Calculated properties

wurtzite cadmium(II) sulfide, +2.4% biaxial strain parallel to (0001) by PBEsol (remark: doubtful) => mean electronic dielectric constant ε_∞ 6.348, directionally averaged long-wavelength refractive index 2.519 [experiment: unstrained CdS (P63mc): electronic permittivity 5.23, refractive index 2.5 (visible spectrum)]
Ta2Nb3N5 (space group P-6m2) by PBEsol => unit cell dimension a 2.931 angstrom, c lattice constant 14.32 angstrom, mass density 11.08 g/cm^3, ⟨d_NN⟩ 2.214 angstrom, distance from niobium to the closest atom in its first coordination shell 2.215 angstrom, distance from Nb to its farthest first-shell neighbor 2.222 angstrom
KLaRuO4 (space group I4mm, tetragonal), +4.5% biaxial strain parallel to (001) by r2SCAN => density of states at the Fermi level 0.836 states/eV per atom, E_strain 45.78 meV per atom, mean in-plane stress σ_∥ (positive = tensile) 10.03 GPa
rhombohedral lanthanum gallate (space group R-3c, rhombohedral), +0.75% biaxial strain parallel to (0001) by PET-OMAD-S (machine-learned potential) => E_strain 1.466 meV per atom, mean in-plane stress σ_∥ (positive = tensile) 2.452 GPa
RbMgScN2 (space group P-4m2, tetragonal) by PBE => CBM effective mass 0.38 m_0
NbWMo (space group P3m1), -2% biaxial strain in the (0001) plane by SCAN (remark: doubtful: the average over energy may be far from the value at the Fermi level itself, and can even change the other way) => density of states within about 0.2 eV of the Fermi energy 0.465 states/eV per atom
Cs2CuScCl6 (space group P-3m1, trigonal) by PBEsol => calculated bandgap energy 1.74 eV
CdIn2HfO4 (space group P-3m1, trigonal) by PBE+D3(BJ) => E_form -1.60 eV atom⁻¹
NbAg (space group P4/mmm, tetragonal), +1.5% biaxial strain parallel to (001) by PBEsol => unit cell dimension a 2.783 angstrom, c lattice constant 4.380 angstrom, mass density 9.824 g/cm^3, ⟨d_NN⟩ 2.783 angstrom, distance from silver to the closest atom in its first coordination shell 2.783 angstrom, distance from Ag to its farthest first-shell neighbor 2.945 angstrom
HfSTe, 2D sheet, at the lattice parameters of MoSTe by PBE => density of states within about 0.2 eV of the Fermi energy 1.081 states/eV per atom
TaSSe (space group P-3m1, trigonal), P-3m1 atomic arrangement with 10% mixed pairs by PBE (remark: doubtful) => density of states within about 0.4 eV of the Fermi energy 0.640 states/eV per atom
InAl3P2As2 (space group Pmm2, orthorhombic), external pressure of 0.5 GPa by r2SCAN => unit cell dimension a 3.996 angstrom, unit cell dimension b 4.009 angstrom, c lattice constant 11.35 angstrom, mass density 3.722 g/cm^3, ⟨d_NN⟩ 2.422 angstrom, distance from aluminum to the closest atom in its first coordination shell 2.382 angstrom